Calculated properties

* Al_Si substitutional defect near the Si₃N₄/Al₀.₂₅Ga₀.₇₅N interface, polar-face model, 2.6 Å into the amorphous Si3N4 from interface 1, the metal face, (0001), of Al0.25Ga0.75N against Si3N4, at a site bonded to 4 N: HISS (remark: one site in one model; shallow levels aren't counted; the defect moves or rebonds away from this site; a charge that is stable in HSE06 wasn't tried in r2SCAN) equilibrium trap charge state with the Fermi level at E_v of Al₀.₂₅Ga₀.₇₅N 2 e, stable charge state at the CBM of Al₀.₂₅Ga₀.₇₅N -1 e